Compound; Space group; Case; Method; Result
trigonal YAgSe₂; No. 164; (11-20) slab, d_slab = 12.1 Å; mBEEF; electron affinity 3.73 eV
trigonal RbHgTlCl₆; No. 149; (11-20) slab, d_slab = 10.2 Å; HISS; calculated smallest direct gap 3.938 eV